Calculated properties

Q: What does mBEEF give for the (110) surface plane of BaCa2Au2 (Cmc21) (film 8.3 angstroms in thickness) (remark: doubtful: it includes the strain energy of another functional's geometry)?
A: The surface energy is 0.59 J/m2.